First-principles data

BaCaPd2As2 (barium calcium palladium arsenide) in P-3m1 by r²SCAN => permittivity at 633 nm (ε1) 2.3, permittivity at 633 nm (ε2) 7.0